[r2SCAN] La2Ir2Zn (space group P4/mbm, no. 127): crystal density = 10.66 g/cm^3, E_compound − E_competing phases = 158 meV per atom, E_coh = 5.28 eV atom⁻¹, density of states at the Fermi level = 0.25 per eV per atom
[PBE] K3As7 (space group P-3, no. 147): crystal density = 2.93 g/cm^3, E_coh = 2.70 eV atom⁻¹
[r2SCAN] Sc2AlGe2 (space group C2/m, no. 12): crystal density = 4.73 g/cm^3, E_compound − E_competing phases = 58 meV per atom, E_coh = 4.56 eV atom⁻¹, density of states at the Fermi level = 0.33 per eV per atom
[r2SCAN] BaZn2Ga2 (space group I4/mmm, no. 139): crystal density = 6.18 g/cm^3, E_compound − E_competing phases = 20 meV per atom, E_coh = 2.52 eV atom⁻¹, density of states at the Fermi level = 0.38 per eV per atom